Computed values

In4PTe3 [Pm-3m] by PBEsol → bulk modulus 55 GPa
B2 RuGa by PBEsol → bulk modulus 228 GPa
HfIr7 [Fm-3m] by PBEsol → bulk modulus 344 GPa
Ba2AuP [R3m] by PBEsol → bulk modulus 29 GPa
ZrTiSi [Fmmm] by PET-OMat-S (machine-learned potential) → bulk modulus 126 GPa
RbPCl6 [C2/m] by PBEsol → bulk modulus 8 GPa
SrCaAuSb [F-43m] by LDA → bulk modulus 52 GPa
MgLaCo2P2 [P-3m1] by PBEsol → bulk modulus 129 GPa
MgSiO3 [C2/m] by PBEsol → bulk modulus 133 GPa; vs expt.: MgSiO3 (perovskite, Pnma): bulk modulus 260 GPa (isothermal, pressure derivative assumed 4.0, static compression)
ordered La3SbSe1.5S0.5 [C2] by PET-OMat-S (machine-learned potential) → bulk modulus 62 GPa
Ag9Li [P4/mmm] by PBEsol → bulk modulus 92 GPa
Mo2GaC [R3m] by PET-OMAD-S (machine-learned potential) → bulk modulus 179 GPa
AlNbO4 [F-43m] by PBEsol → bulk modulus 95 GPa
Ga2GeSe [I-42d] by MACE-MPA-0+D3(BJ) (machine-learned potential) → bulk modulus 56 GPa
ordered Y2Se2.5S0.5 [P-1] by PBEsol → bulk modulus 48 GPa
TlInS2 [R3m] by r2SCAN → bulk modulus 52 GPa
La2AgCu [Amm2] by HSE06 → bulk modulus 47 GPa
ordered YFe2Si0.5Ge1.5 [Amm2] by PET-OMat-S (machine-learned potential) → bulk modulus 115 GPa
ordered Cd0.25Hg0.75Se0.75Te0.25 [R3m] by Stillinger-Weber (force field) → bulk modulus 49 GPa
Ta4Pt [C2/m] by HSE06 → bulk modulus 223 GPa
LiZrRhPb [F-43m] by BEEF-vdW → bulk modulus 109 GPa
NaFeO6I [P312] by MACE-MPA-0+D3(BJ) (machine-learned potential) → bulk modulus 73 GPa
TaNbCN [Pmma] by PBEsol → bulk modulus 338 GPa
ordered Ga2CS0.5Se0.5 [I-4] by PET-OMAD-S (machine-learned potential) → bulk modulus 101 GPa